Simulation summary

With HSE06, we obtain for a silver-on-gold substitution in Au2 In3 (space group P$\bar{3}$m1, trigonal) (Ag doping level: 8.33%) (remark: doubtful) a mean density of states in a window of roughly ±0.4 eV centred on E$_{F}$ of 0.336 states/eV per atom.

With TASK, we obtain for MgScPtCu (space group F-43m) a mean density of states in a window of roughly ±0.4 eV centred on E$_{F}$ of 0.503 states/eV per atom.

With LDA, we obtain for Ge4 Ni1 Pt1 Zr2 (space group Pm, monoclinic) a mean density of states in a window of roughly ±0.4 eV centred on E$_{F}$ of 0.465 states/eV per atom.

Calculations on a carbon-on-boron substitution in As1 B1 Ba2 Pd6 (space group R$\bar{3}$m, rhombohedral) (1 out of 4) with r2SCAN+D3(BJ)-ATM yield a mean density of states in a window of roughly ±0.4 eV centred on E$_{F}$ of 0.477 states/eV per atom.

Calculations on a neutral Zr-on-Pd antisite in ZrPdSb (space group Pnma) (24-atom cell) with LDA yield a mean density of states in a window of roughly ±0.4 eV centred on E$_{F}$ of 0.598 states/eV per atom.

With r2SCAN+SOC, we obtain for Ga substituting for Au (14-fold site) in Ca3ScAu4 (space group P4/mmm) (1 in 16) (remark: doubtful) a mean density of states in a window of roughly ±0.4 eV centred on E$_{F}$ of 0.505 states/eV per atom.

Calculations on a neutral vacant oxygen site in hexagonal AgNiO$_{2}$ (space group P6$_{3}$/mmc, hexagonal) (32-atom simulation cell) with PBEsol (remark: doubtful: the cell isn't fully relaxed) yield a mean density of states in a window of roughly ±0.4 eV centred on E$_{F}$ of 0.481 states/eV per atom, a spin polarization ratio near the Fermi energy of 3.04 %, a total spin moment per cell of 2.434 μ_B and a maximum atom-resolved spin moment of 1.007 μ_B.

With r²SCAN, we obtain for Ti3Se4 (space group P63/m) a mean density of states in a window of roughly ±0.4 eV centred on E$_{F}$ of 0.599 states/eV per atom.

With SG4, we obtain for PdAu2In (space group P4/mmm) a mean density of states in a window of roughly ±0.4 eV centred on E$_{F}$ of 0.412 states/eV per atom.

With r²SCAN, we obtain for VRu3 (space group Cmcm) a mean density of states in a window of roughly ±0.4 eV centred on E$_{F}$ of 1.137 states/eV per atom.

Calculations on Ca2Pt3Sn (space group R-3m) with PBEsol yield a mean density of states in a window of roughly ±0.4 eV centred on E$_{F}$ of 0.446 states/eV per atom.

With optPBE-vdW, we obtain for Ni2 Si3 V1 (space group P$\bar{4}$m2, tetragonal) a mean density of states in a window of roughly ±0.4 eV centred on E$_{F}$ of 0.654 states/eV per atom.